crystal; functional; remark; result
amorphous Ge23In12Se65; r²SCAN+rVV10; a learned potential made the glass; "mass density 4.546 g/cm3; E 19.777 GPa; average coordination number Z 2.867; mean nearest-neighbour bond distance 2.474 Å; formation energy -0.305 eV per atom"
a-Se0.86Ge0.07S0.07; r²SCAN+rVV10; a learned potential made the glass; "mass density 4.070 g/cm3; E 12.129 GPa; average coordination number Z 2.143; mean nearest-neighbour bond distance 2.348 Å; formation energy 0.034 eV per atom"
a-Zn0.77Ga0.23Ox; r²SCAN+rVV10; a learned potential made the glass; "mass density 5.397 g/cm3; E 92.847 GPa; average cation coordination number 4.200; mean nearest-neighbour bond distance 1.958 Å; formation energy -1.664 eV per atom"
amorphous aluminum hafnium oxynitride (Al0.56Hf0.44O0.772N0.632); r²SCAN+rVV10; a learned potential made the glass; "mass density 6.747 g/cm3; E 176.526 GPa; average cation coordination number 4.960; mean nearest-neighbour bond distance 1.995 Å; formation energy -2.525 eV per atom"